DFT results

crystal	symmetry	theory	computed Eg [eV]
C₅N₄	R3c	HSE06+D3(BJ)	7.48